crystal	space group	theory	remark	computed E_g (direct) [eV]
orthorhombic PrBO3	No. 62	DFT-HSE06	4f levels left out	6.38